crystal, symmetry, functional, remark, ΔEf [eV/atom]
C2N2Se3, Pnma, r2SCAN+D3(BJ), -, 0.45
ordered Ta0.5Nb0.5Co2Al, P4/mmm, SevenNet-l3i5 (machine-learned potential), -, -0.48
AuCu2AsSe4, P-42m, DFT-HSE06, doubtful: it includes the strain energy of another functional's geometry, 0.10
Hf2Ta3As4, Cm, r2SCAN-L, doubtful: it includes the strain energy of another functional's geometry, -0.56